Computed values

WC predicts that AuCdNi2 in P4/mmm (-0.5% uniaxial strain along [100]) has a density of electronic states g(E) within roughly 0.2 eV on either side of the Fermi level of 1.053 states/eV per atom and an average Fermi velocity of 2.744 10⁵ m/s.

r²SCAN gives BaGa2MgZn in I-4m2 a density of electronic states g(E) within roughly 0.2 eV on either side of the Fermi level of 0.417 states/eV per atom.

LDA predicts that PbSiSn2 in P3m1 (at 3 GPa) has a density of electronic states g(E) within roughly 0.2 eV on either side of the Fermi level of 0.139 states/eV per atom.

HSE12s gives BCdPt2 in P-3m1 a density of electronic states g(E) within roughly 0.2 eV on either side of the Fermi level of 0.217 states/eV per atom and an average Fermi velocity of 7.237 10⁵ m/s.

HSE12 gives IrTiZn2 in F-43m a density of electronic states g(E) within roughly 0.2 eV on either side of the Fermi level of 0.542 states/eV per atom and an average Fermi velocity of 4.577 10⁵ m/s.

PBEsol predicts that GeSn in R-3m (at 0.5 GPa) has a density of electronic states g(E) within roughly 0.2 eV on either side of the Fermi level of 0.179 states/eV per atom and an average Fermi velocity of 5.168 10⁵ m/s.

LDA (VWN) gives CaTi2Ir2 in I4/mmm a density of electronic states g(E) within roughly 0.2 eV on either side of the Fermi level of 0.828 states/eV per atom.

rev-vdW-DF2 gives Mo2RhCo in Pmmm (+3.6% uniaxial strain along [001]) a density of electronic states g(E) within roughly 0.2 eV on either side of the Fermi level of 0.722 states/eV per atom and an average Fermi velocity of 4.047 10⁵ m/s.

r²SCAN gives Cu5W in R32 (on the lattice of WPt5) (remark: doubtful: the cells may be in different spin or electronic states, so their differences needn't come from the stated change) a density of electronic states g(E) within roughly 0.2 eV on either side of the Fermi level of 0.592 states/eV per atom, a Drude plasma energy ħω_p averaged over directions of 2.849 eV, a basal-plane Drude plasma energy ħω_p of 2.891 eV, a Drude ħω_p (c-axis component) of 2.763 eV, a direction-averaged ρλ of 20.21 10⁻¹⁶ Ω m² and a (ρλ)_ab of 19.37 10⁻¹⁶ Ω m².

OFR2 gives Ge3PbSi3Sn in Pm (-1% biaxial strain in the (001) plane) a density of electronic states g(E) within roughly 0.2 eV on either side of the Fermi level of 0.052 states/eV per atom.

HSEsol gives Li3BiSe4 in Cmmm a density of electronic states g(E) within roughly 0.2 eV on either side of the Fermi level of 0.150 states/eV per atom.

r²SCAN gives Al3Ba2Si in P-6m2 (on the lattice of Ba2Ga3Si) a density of electronic states g(E) within roughly 0.2 eV on either side of the Fermi level of 0.625 states/eV per atom, a Drude plasma energy ħω_p averaged over directions of 3.180 eV, a basal-plane Drude plasma energy ħω_p of 3.800 eV, a Drude ħω_p (c-axis component) of 1.206 eV, a direction-averaged ρλ of 21.85 10⁻¹⁶ Ω m² and a (ρλ)_ab of 15.49 10⁻¹⁶ Ω m².

OFR2 predicts that hexagonal Sb2Te in P-3m1 (+1.5% biaxial strain in the (10-10) plane, other dimensions held) has a density of electronic states g(E) within roughly 0.2 eV on either side of the Fermi level of 0.062 states/eV per atom.

optB86b-vdW gives CaFeGe2Ru in I-4m2 a density of electronic states g(E) within roughly 0.2 eV on either side of the Fermi level of 0.742 states/eV per atom, a spin polarization around the Fermi energy of -51.44 % and a highest spin magnetic moment among all atomic sites of 1.821 Bohr magnetons.

LDA gives AlPt5Si in P4/mmm a density of electronic states g(E) within roughly 0.2 eV on either side of the Fermi level of 0.453 states/eV per atom.

HSE06 predicts that B2Co2La in I4/mmm has a density of electronic states g(E) within roughly 0.2 eV on either side of the Fermi level of 0.276 states/eV per atom.